First-principles data

Ti₂Ta₂NbVSi₁₂ [C2] by r²SCAN -> mean distance from V to its 10 nearest neighbours 2.636 Å, mean distance from Nb to its 10 nearest neighbours 2.690 Å